DFT-r2SCAN predicts that In3P2 (#166) has an average DOS within approximately ±0.2 eV of the Fermi level of 0.217 states/eV per atom. WC gives Y2Sc2CSb2 (I4/mmm) an average DOS within approximately ±0.2 eV of the Fermi level of 0.938 states/eV per atom. rVV10 gives CeHI2 (P63/mmc) an average DOS within approximately ±0.2 eV of the Fermi level of 1.567 states/eV per atom, a spin polarization near EF of 100 % and a maximum local spin moment of 0.915 μ_B. rev-vdW-DF2 predicts that RbCd4P2Sb (R-3m) (on the lattice of RbCd4P2As) has an average DOS within approximately ±0.2 eV of the Fermi level of 0.074 states/eV per atom.